DFT results

monoclinic Ag2ZnIn2 (space group #15); r²SCAN; mean net atomic charge of Ag from Bader analysis: -0.31 e; mean net atomic charge of Zn from Bader analysis: 0.06 e; mean net atomic charge of In from Bader analysis: 0.28 e
Sr2IrGa2 (space group C2/m); r²SCAN; shear modulus G: 21.6 GPa; tensile modulus: 56.2 GPa; Poisson's ratio ν: 0.30; crystallographic density Dx: 6.56 g/cm³; bulk modulus −V(∂P/∂V): 45.1 GPa; universal elastic anisotropy index: 0.64